Crystal & System & Functional & Remark & Result \\
\hline
amorphous SiO$_{2}$ surface with OH at an areal density of 4.1 nm⁻² & Cl atom (in BCl2; bonded to B; one of 2 alike) of the adsorbed product of the step O-H* + BCl3 → O-BCl2* + HCl, θ = 0.69 nm⁻² & r2SCAN ΔSCF on r2SCAN+rVV10 geometries & not checked against measurements; one small patch, and a learned potential made the glass; the surface is metastable, as it has a lower form; the product may have lower forms & ΔE$_{B}$(Cl 2p3/2) relative to B-bonded Cl in BCl$_{3}$ gas -0.75 eV; initial-state Cl 2p3/2 chemical shift referenced to B-bonded Cl in the free BCl$_{3}$ molecule -0.20 eV; Cl 2p3/2 BE shift due to final-state effects, referenced to Cl bound to B in BCl$_{3}$ vapor -0.55 eV \\
O-covered Mo(110) (0.50 ML, threefold sites, 2×1) & Cl atom (bonded to 3 Mo of the surface; one of 2 alike) of reacted TiCl4 (split into Cl2Ti (on Mo and O) and 2 × Cl (on Mo)), θ = 0.89 nm⁻² & r2SCAN ΔSCF on r2SCAN+rVV10 geometries & not checked against measurements; other products may be lower & ΔBE(Cl 2p3/2) vs. Cl bonded to Ti in TiCl$_{4}$(g) (adsorbate-free surface work function Φ added) -2.03 eV; Cl 2p3/2 XPS shift due to initial-state effects, relative to Ti-bound Cl in TiCl$_{4}$ vapor, after adding the work function of the surface without adsorbate 0.58 eV; final-state relaxation contribution to the Cl 2p3/2 chemical shift from chlorine bonded to titanium in the free TiCl$_{4}$ molecule, vacuum-referenced by adding the adsorbate-free surface's work function -2.61 eV \\
bare Ru(0001) & Cl atom (bonded to W) of intact adsorbed WCl5, coverage 0.99 per nm² & RPBE ΔSCF on r2SCAN+rVV10 geometries & not checked against measurements; at best metastable, as a reacted form is lower; a charge-transfer final state, so the main line may lie higher & ΔBE(Cl 2p3/2) vs. Cl bonded to H in HCl(g) (adsorbate-free surface work function Φ added) -4.84 eV \\
bare amorphous InGaZnO4 & Cl atom (bonded to Al, and to Zn of the surface) of intact adsorbed AlMe2Cl, coverage 0.86 per nm² & r2SCAN ΔSCF on r2SCAN+rVV10 geometries & not checked against measurements; one small patch, and a learned potential made the glass; at best metastable, as a reacted form is lower & core-level Cl 2p3/2 binding-energy shift (relative to Cl bonded to Al in gaseous AlMe2Cl) -0.15 eV; initial-state part of the Cl 2p3/2 shift (relative to Cl bonded to Al in gaseous AlMe2Cl) 1.43 eV; final-state (screening) part of the Cl 2p3/2 shift (relative to Cl bonded to Al in gaseous AlMe2Cl) -1.58 eV \\
Ir(111)-(2×2)-O (θ = 1/4, fcc sites) & Cl atom (bonded to Ta; Cl-Ta 2.28 Å; one of 2 alike) of intact adsorbed TaCl5, θ = 0.98 nm⁻² & PBEsol ΔSCF on r2SCAN+rVV10 geometries & not checked against measurements; at best metastable, as a reacted form is lower; a bond of the surface opens & Cl 2p3/2 binding energy plus the adsorbate-free surface's work function, minus the 2p3/2 binding energy of Cl bonded to Ta in gaseous TaCl$_{5}$ at 2.32 Å from its heavy neighbor -1.61 eV \\
Si(100)-(2×1) with the dangling bond of every dimer atom saturated by one H & Cl atom (in Cl3In; bonded to In, and to Si of the surface) of reacted InCl3 (inserted into a surface Si-Si bond), θ = 0.85 nm⁻² & r2SCAN ΔSCF on r2SCAN+rVV10 geometries & not checked against measurements; other products may be lower & ΔE$_{B}$(Cl 2p3/2) relative to In-bonded Cl in InCl$_{3}$ gas -1.51 eV; initial-state Cl 2p3/2 chemical shift referenced to In-bonded Cl in the free InCl$_{3}$ molecule 0.35 eV; Cl 2p3/2 BE shift due to final-state effects, referenced to Cl bound to In in InCl$_{3}$ vapor -1.86 eV \\
bare RuAl(110) & Cl atom (bonded to S, and to Ru of the surface) of intact adsorbed SOCl2, coverage 1.00 per nm² & r2SCAN ΔSCF on r2SCAN+rVV10 geometries & not checked against measurements; partly dissociated, with a bond stretched by over 18%; at best metastable, as a reacted form is lower & ΔBE(Cl 2p3/2) vs. Cl bonded to S in SOCl$_{2}$(g) (adsorbate-free surface work function Φ added) -3.70 eV; Cl 2p3/2 XPS shift due to initial-state effects, relative to S-bound Cl in SOCl$_{2}$ vapor, after adding the work function of the surface without adsorbate -0.69 eV; final-state relaxation contribution to the Cl 2p3/2 chemical shift from chlorine bonded to sulfur in the free SOCl$_{2}$ molecule, vacuum-referenced by adding the adsorbate-free surface's work function -3.01 eV \\
α-Al$_{2}$O$_{3}$(1-102) after hydroxylation, with 4.1 OH/nm² in terminal and 4.1 OH/nm² in bridging positions & Cl atom (in Cl3Hf; bonded to Hf) of the adsorbed product of the step O-H* + HfCl4 → O-HfCl3* + HCl, θ = 0.82 nm⁻² & PBEsol ΔSCF on r2SCAN+rVV10 geometries & not checked against measurements; the product may have lower forms & ΔE$_{B}$(Cl 2p3/2) relative to Hf-bonded Cl in HfCl$_{4}$ gas -2.37 eV \\
β-Si3N4(0001) with 6.0 NH2 and 6.0 NH per nm² & Cl atom (in ClH3NSi; bonded to Si) of the adsorbed product of the step N-SiHCl2* + NH3 → N-SiHCl(NH2)* + HCl (earlier: SiHCl3 binds at N-H and loses Cl as HCl), coverage 0.67 per nm² & HSE06 ΔSCF on r2SCAN+rVV10 geometries & not checked against measurements; the product may have lower forms & ΔE$_{B}$(Cl 2p3/2) relative to Si-bonded Cl in SiHCl$_{3}$ gas -2.58 eV \\